First-principles data

r²SCAN gives WAlO4 [Cmmm] (+2% biaxial strain in the (001) plane) a D(E) averaged from about 0.2 eV below to about 0.2 eV above EF of 0.173 states/eV per atom, an energy difference ΔE with respect to the unstrained lattice of 12.90 meV atom⁻¹ and a mean biaxial stress (tension positive) of 10.12 GPa.
HSE06 gives hcp cadmium a D(E) averaged from about 0.2 eV below to about 0.2 eV above EF of 0.239 states/eV per atom.
HSE06 predicts that V3Nb3Pt2 [Pmm2] (at the lattice parameters of Ta3Nb3Pt2) has a D(E) averaged from about 0.2 eV below to about 0.2 eV above EF of 0.427 states/eV per atom, a DOS spin polarization near EF of 7.78 % and a largest atomic spin magnetic moment of 1.802 μB.
vdW-DF-C09 gives BaMgYWO6 [Cm] a D(E) averaged from about 0.2 eV below to about 0.2 eV above EF of 0.561 states/eV per atom.
r2SCAN+SOC gives TiPtS2Se2 [P-3m1] a D(E) averaged from about 0.2 eV below to about 0.2 eV above EF of 0.280 states/eV per atom.
r2SCAN+SOC predicts that PtPdAgIn [Pmmm] has a D(E) averaged from about 0.2 eV below to about 0.2 eV above EF of 0.216 states/eV per atom.
LDA gives TiAgZnCd [P4mm] a D(E) averaged from about 0.2 eV below to about 0.2 eV above EF of 0.714 states/eV per atom and a ⟨vF⟩ of 3.959 10⁵ m/s.
MN12-L gives Ti4CuAl3 [P3m1] a D(E) averaged from about 0.2 eV below to about 0.2 eV above EF of 0.761 states/eV per atom.
LDA gives BaCaMg [I4mm] a D(E) averaged from about 0.2 eV below to about 0.2 eV above EF of 1.078 states/eV per atom and a ⟨vF⟩ of 3.214 10⁵ m/s.
LDA predicts that MgPt2In [I4/mmm] (+1.5% biaxial strain in the (001) plane) has a D(E) averaged from about 0.2 eV below to about 0.2 eV above EF of 0.311 states/eV per atom, a ⟨vF⟩ of 8.296 10⁵ m/s, an energy difference ΔE with respect to the unstrained lattice of 4.769 meV atom⁻¹ and a mean biaxial stress (tension positive) of 2.979 GPa.
LDA gives hexagonal dichromium nitride a D(E) averaged from about 0.2 eV below to about 0.2 eV above EF of 1.016 states/eV per atom.
HSE06 gives Sc2Se [I4/mmm] (at the lattice parameters of Sc2Te) a D(E) averaged from about 0.2 eV below to about 0.2 eV above EF of 0.716 states/eV per atom.
r²SCAN predicts that NaZr2BiTe2 [R-3m] (pressure: 1.5 GPa) has a D(E) averaged from about 0.2 eV below to about 0.2 eV above EF of 0.378 states/eV per atom.
TM predicts that BaRh2Sn [R-3m] (+1.5% uniaxial strain along [0001], other dimensions held) has a D(E) averaged from about 0.2 eV below to about 0.2 eV above EF of 0.736 states/eV per atom and a ⟨vF⟩ of 4.109 10⁵ m/s.
HSE06 gives ScHfP2 [R-3m] a D(E) averaged from about 0.2 eV below to about 0.2 eV above EF of 0.299 states/eV per atom and a ⟨vF⟩ of 7.929 10⁵ m/s.
r2SCAN+rVV10 gives NbTiGe [I4/mmm] (on the lattice of NbNiGe) a D(E) averaged from about 0.2 eV below to about 0.2 eV above EF of 0.713 states/eV per atom.
HSE06 predicts that Ti2AlC [R-3m] has a D(E) averaged from about 0.2 eV below to about 0.2 eV above EF of 0.238 states/eV per atom and a ⟨vF⟩ of 5.701 10⁵ m/s.
HSE06 predicts that Sr2BiCl2 [I4/mmm] has a D(E) averaged from about 0.2 eV below to about 0.2 eV above EF of 0.186 states/eV per atom, an elastic stiffness constant C11 of 33.23 GPa, an elastic stiffness constant C12 of 40.12 GPa, an elastic stiffness constant C13 of 12.36 GPa, an elastic stiffness constant C33 of 58.40 GPa and an elastic stiffness constant C44 of 4.14 GPa.
r²SCAN gives Sc2TiGaO [P4/mmm] a D(E) averaged from about 0.2 eV below to about 0.2 eV above EF of 0.646 states/eV per atom, a DOS spin polarization near EF of 6.41 % and a largest atomic spin magnetic moment of 0.609 μB.
LDA predicts that half-Heusler MgPtSb [F-43m] has a D(E) averaged from about 0.2 eV below to about 0.2 eV above EF of 0.410 states/eV per atom and a ⟨vF⟩ of 8.104 10⁵ m/s.
GGA-PBEsol gives PdNiAuIn [Pmmm] (-1% biaxial strain parallel to (001)) a D(E) averaged from about 0.2 eV below to about 0.2 eV above EF of 0.274 states/eV per atom, an energy difference ΔE with respect to the unstrained lattice of 2.236 meV atom⁻¹ and a mean biaxial stress (tension positive) of -2.370 GPa.
LDA (VWN) gives Ni2P [Fm-3m] a D(E) averaged from about 0.2 eV below to about 0.2 eV above EF of 0.802 states/eV per atom and a ⟨vF⟩ of 4.580 10⁵ m/s.
r2SCAN+D4 gives AlCu [P6/mmm] (-2.4% axial strain in the [1-100] direction) a D(E) averaged from about 0.2 eV below to about 0.2 eV above EF of 0.279 states/eV per atom, an energy difference ΔE with respect to the unstrained lattice of 3.363 meV atom⁻¹ and a tension-positive uniaxial stress of -3.382 GPa.
HSE06 predicts that LaHfN2 [R-3m] has a D(E) averaged from about 0.2 eV below to about 0.2 eV above EF of 0.218 states/eV per atom and a ⟨vF⟩ of 8.522 10⁵ m/s.